DFT results

With DFT (r2SCAN), we obtain for K$_2$NpO$_6$Pa in Fm$\bar{3}$m, No. 225 an electron effective mass for density of states calculations of 8.6 m_0, a conduction band effective density of states N$_c$ at 300 K of 6.3e+20 cm⁻³, an E(next same-spin CB) − E(lowest CB) of 0.00 eV, a spin splitting between the conduction band edges of 0.48 eV, an effective mass of a hole (m*$_h$) of 3.0 m_0 and a m*$_{DOS}$,h of 1.7 m_0.
Calculations on Br$_3$FeRb in C2/c, No. 15 with r2SCAN+U+rVV10 yield an electron effective mass for density of states calculations of 5.1 m_0, a conduction band effective density of states N$_c$ at 300 K of 2.9e+20 cm⁻³, an E(next same-spin CB) − E(lowest CB) of 0.00 eV, an effective mass of a hole (m*$_h$) of 38 m_0, a m*$_{DOS}$,h of 18 m_0 and a hole effective density of states (Nv) at 300 K of 2e+21 cm⁻³.